Computed values

r²SCAN gives an As_{Ga}-C_{As} pair in GaAs (charge -1) (remark: such values missed their lab check, which had only other elements; one k-point can split like atoms by about 0.3 eV) an initial-state Ga 2p core-level binding energy shift relative to the pristine crystal for an atom 2.5 Å from the defect center of -0.16 eV, a mean initial-state Ga 2p binding energy shift of 2 atoms at 2.6 Å from the defect centre, relative to the pristine crystal of -0.29 eV and a mean initial-state Ga 2p binding energy shift of 3 atoms at 4.3 Å from the defect centre, relative to the pristine crystal of -0.30 eV.